{"formula": "L12-ordered Au3Cu(111)", "case": "t_film = 4.6 Å", "xc": "WC", "remark": "doubtful", "density of states within about 0.2 eV of the Fermi energy [states/eV per atom]": 0.320}
{"formula": "Ag3C4LiMg2O12", "sg": "P1", "xc": "r2SCAN+rVV10", "remark": "doubtful: it includes the strain energy of another functional's geometry", "mixing energy relative to Ag2MgC2O6 and Li2MgC2O6 in the R-3 structure [meV per atom]": 16.38}
{"formula": "FHfN", "sg": "P-1", "xc": "DFT-PBE", "isotropic aggregate VS [km s⁻¹]": 2.280, "elastic-constant Debye temperature TD [K]": 316.7}
{"formula": "GeS4Sn", "sg": "I4_1/a", "xc": "HSE06@PBE", "theoretical min. direct gap [eV]": 2.251}